Calculated properties

Calculations on an ordered monolayer of the sulfonic acid C18H38O3S (R-SO3H → RSO3* + ½ H2, R = octadecyl) on bare TiN(100) (4.48 molecules per nm², 2 per cell) with rev-vdW-DF2 (remark: not checked against measurements) yield a reaction energy per molecule (from the uncoated surface and the gas, negative if favourable) of -4.09 eV, a reaction energy per area (from the uncoated surface and the gas, negative if favourable) of -18.3 eV/nm² and a work function of the uncoated surface of 3.20 eV.
With BEEF-vdW on rev-vdW-DF2 geometries, we obtain for an ordered monolayer of the sulfonic acid C6H6O3S (R-SO3H → RSO3* + H*, R = phenyl, H* on a surface anion) on bare rutile GeO2(110) (3.74 molecules per nm², 2 per cell) (remark: not checked against measurements; sensitive to the slab's thickness) a reaction energy per molecule (from the uncoated surface and the gas, negative if favourable) of -1.64 eV.
With rev-vdW-DF2, we obtain for an ordered monolayer of the carboxylic acid C9H18O2 (R-COOH → RCOO* + H*, R = octyl, H* on a surface anion) on pristine RuO2(110) (2.55 molecules per nm², 1 per cell) (remark: not checked against measurements; r2SCAN+rVV10's magnetism here may be an artefact; without spin, though the layer may be magnetic) a reaction energy per molecule (from the uncoated surface and the gas, negative if favourable) of -3.22 eV and a reaction energy per area (from the uncoated surface and the gas, negative if favourable) of -8.2 eV/nm².
With BEEF-vdW on rev-vdW-DF2 geometries, we obtain for an ordered monolayer of the phosphonic acid C18H39O3P (R-PO(OH)2 → RPO3* + H2, R = octadecyl) on bare Ni(111) (3.85 molecules per nm², 1 per cell) (remark: not checked against measurements) a reaction energy per molecule (from the uncoated surface and the gas, negative if favourable) of -1.15 eV and a work function of the uncoated surface of 5.28 eV.